1. NbPtSi in Pnma, (112) surface: r2SCAN vacuum work function 4.7 eV
2. Ac3Mg3Ni2Ag in P-62m, (10-10) surface, no spin: r2SCAN vacuum work function 2.5 eV